ScIn3GaN5 (Imm2), Al substituting for In (site 1 of 3), 1 in 15 / r2SCAN+rVV10 / substitution energy -2.83 eV
Ag1 Al1 Se2 (P$\bar{4}$m2), Ag-site Cd, 1 out of 8 / SevenNet-0 (machine-learned potential) / substitution energy -0.61 eV
Ge1 Pd2 (P31m), Pd-site Ti (11-fold site), 1 out of 18 / MACE-MPA-0 (machine-learned potential) / substitution energy 0.01 eV
C2 Hf1 N3 Ti4 (I4mm), Hf-site Nb, 1 out of 5 / DFT (r2SCAN) (remark: doubtful) / substitution energy 1.32 eV